DFT results

DFT-HSE06 predicts that La₂MgNbO₆ (space group P2₁/c) has a calculated energy band gap of 1.68 eV.
DFT-HSE06 gives TlAg2TcCl8 (space group P-1) a calculated energy band gap of 0.69 eV.
DFT-HSE06 gives Rb3K2CuSb2 (space group R-3m) a calculated energy band gap of 1.55 eV.
DFT-r2SCAN gives Sr₆PdPt (space group R3̄) a calculated energy band gap of 0.00 eV.
DFT-HSE06 gives SrCeAlS₄ (space group P2₁/m) a calculated energy band gap of 2.62 eV.
DFT-HSE06 predicts that Ti2O2(PO4) (space group C2/m) has a calculated energy band gap of 1.93 eV.
DFT-r2SCAN predicts that LaGe₂ (space group Cmmm) has a calculated energy band gap of 0.00 eV. Measurements on LaGe2 (phase not stated) find a band gap of 0 eV (a metal, no gap).
DFT-HSE06 gives C₁₅H₁₆ClNO₂S (space group P1̄) a calculated energy band gap of 4.45 eV.